According to PBEsol, the In1 Rh2 Zr2 (100) surface (P4/mbm) (11.2-Å-thick slab) has an electron work function of 3.68 eV. According to HSE06, a film with its surfaces parallel to the (11-20) planes of Pt1 Te1 Y2 (thickness: approx. 12 Å, indexing: ordered cell, substitution: Pd for outermost Pt) has an electron work function of 3.23 eV. At the PBEsol level, a film with its surfaces parallel to the (11-20) planes of Pd2 Sb1 Y1 (~11 Å thick, indexed on the ordered crystal's axes) shows an electron work function of 4.14 eV. According to LDA, a free-standing 2D crystal of Cr1 S5 Se1 Ta2 (Cm) (2 ML) (remark: doubtful) has an electron work function of 6.15 eV. According to PBEsol, the Ge2 La2 O1 Y2 (100) surface (I4/mmm) (4.5-Å-thick slab) has an electron work function of 2.90 eV. According to MS1, the Ba1 Cu1 Ir1 (100) surface (C2/m) (15.9-Å-thick slab) has an electron work function of 2.38 eV. At the r2SCAN level, the (010) surface of IrPTe (Pmn21) (14.7 Å film) shows an electron work function of 4.87 eV. According to PBEsol, the Co1 Sc5 (100) surface (C2/m) (5.1-Å-thick slab) has an electron work function of 3.47 eV. According to r2SCAN, the Cu1 Sb1 Te1 (001) surface (Pnma) (9.0-Å-thick slab) has an electron work function of 4.79 eV. At the r2SCAN level, the (111) surface of cesium hexabromouranate(IV) (Cs₂UBr₆) (Fm-3m) (12.7-Å-thick slab) (remark: doubtful) shows an electron work function of 4.45 eV. At the r2SCAN level, the Co3 Si1 (100) surface (Pmmn) (5.9-Å-thick slab) shows an electron work function of 4.86 eV. At the PBEsol level, a film with its surfaces parallel to the (001) planes of Co6 Fe1 Ni2 (~10 Å thick, indexed on the ordered crystal's axes) shows an electron work function of 4.77 eV. According to LDA, the Ga1 Zn4 Zr5 (110) surface (P4/mmm) (6.5-Å-thick slab) has an electron work function of 4.06 eV. According to v2-sregTM, a film with its surfaces parallel to the (10-10) planes of Bi2 P1 Ti6 (thickness: approx. 12 Å, indexing: ordered cell, substitution: Ta for outermost Ti) has an electron work function of 4.13 eV. According to PBEsol, the Bi1 Mg8 (100) surface (I4/mmm) (4.9-Å-thick slab) has an electron work function of 3.51 eV. At the PBEsol level, the Ni3 Sc2 Y1 (110) surface (P4/mmm) (4.5-Å-thick slab) shows an electron work function of 3.12 eV.